a free-standing (001) film of 6 cation layers cut from tetragonal (P42/nmc) Hf0.5Zr0.5O2, indexed on a 3.6 × 3.6 × 5.2 Å cell, Hf and Zr in alternate planes, with 1 × (O replaced by 2 Cl) on each face per 26 Å² cell by PBEsol on r2SCAN+rVV10 geometries (remark: not checked against measurements; it may have no barrier to the lower form; only metastable) => surface energy (mean of both faces, relative to the crystal and free HCl and H2O at 0 K) 1.16 J/m2, energy relative to the bulk monoclinic (P21/c) phase and free HCl and H2O at 0 K 415.9 meV per cation